Simulation summary

- HfTiFe$_2$Ir$_2$Ga$_2$ (space group P-4m2), silicon on the gallium site (site 1 of 2), substitution level 1/8: r2SCAN (remark: doubtful) cell spin magnetic moment 0.463 Bohr magnetons, largest on-site spin moment 1.193 Bohr magnetons
- NbSe2Cl2 (space group P-1), sheet, 2 layers: r2SCAN+D3(BJ)-ATM cleaving energy 0.22 J/m²
- Ta$_3$B$_4$ (space group Immm): TM average DOS within approximately ±0.4 eV of the Fermi level 0.272 states/eV per atom
- Li2Cu2TeO6 (space group C2/m), neutral Cu-on-Li antisite, 33-atom cell: r2SCAN+D3(BJ)-ATM cell spin magnetic moment 0.000 Bohr magnetons, largest on-site spin moment 0.651 Bohr magnetons
- GaAlSe$_3$ (space group C2/m), sheet, 2L: r2SCAN+D3(BJ) (remark: doubtful) effective mass of electrons 1.02 m_0
- Ta$_4$CuTe$_4$Se$_4$ (space group F-43m), neutral antisite selenium on the tellurium sublattice, 52-atom supercell, elemental reference states: PET-MAD-S 1.6 (machine-learned potential) energy of formation -0.53 eV
- Cu$_2$ZnSnS$_4$ (space group I-4), iodine on the sulfur site, substitution level 1/16: MACE-MPA-0 (machine-learned potential) substitution energy 0.80 eV
- Mg$_2$CdTeO$_6$ (space group R3), neutral tellurium-site vacancy, supercell of 40 atoms: HSE06 (remark: doubtful) calculated maximum gap around the Fermi energy 2.231 eV